At the r2SCAN+rVV10 level, vanadium substituting for W next to a vacancy of Se in an isolated, free-standing 2H-WSe2 monolayer (remark: not checked against measurements) shows a binding energy (positive if they attract) (between neutral defects) of 0.03 eV.

At the rev-vdW-DF2 level, Cr_Mo+V_Se defect complex in free-standing 2H-MoSe2 single layer (remark: not checked against measurements) shows a binding energy (positive if they attract) (between neutral defects) of -0.21 eV.